At the r2SCAN+rVV10 level, SnPuRb$_{2}$Te$_{4}$ (#10) shows a density of states at the Fermi level of 0.59 per eV per atom.
According to DFT-r2SCAN, Pt$_{2}$Co$_{5}$ (#12) has a density of states at the Fermi level of 0.79 per eV per atom.
According to DFT-r2SCAN, ZnPdNiHf (#119) has a density of states at the Fermi level of 0.34 per eV per atom.
At the DFT-r2SCAN level, SnPd$_{4}$As (#62) shows a density of states at the Fermi level of 0.29 per eV per atom.
According to DFT-r2SCAN, LaScIn6 (P4/mmm) has a density of states at the Fermi level of 0.52 per eV per atom.
According to DFT-r2SCAN, Ti$_{6}$CON (#102) has a density of states at the Fermi level of 0.48 per eV per atom.
At the DFT-r2SCAN level, Zn$_{3}$Au$_{4}$Sr$_{2}$Si (#115) shows a density of states at the Fermi level of 0.31 per eV per atom.
According to DFT-r2SCAN, Mo$_{7}$V (#123) has a density of states at the Fermi level of 0.48 per eV per atom.
At the DFT-r2SCAN level, Ba2Mg4InGa3 (P-4m2) shows a density of states at the Fermi level of 0.55 per eV per atom.
At the DFT-r2SCAN level, Sn$_{6}$Co$_{4}$Ba (#121) shows a density of states at the Fermi level of 0.29 per eV per atom.
At the DFT-r2SCAN level, Ag$_{6}$BaSe$_{4}$ (#139) shows a density of states at the Fermi level of 0.010 per eV per atom.
At the DFT-r2SCAN level, Au$_{2}$Cu$_{4}$La$_{3}$ (#12) shows a density of states at the Fermi level of 0.62 per eV per atom.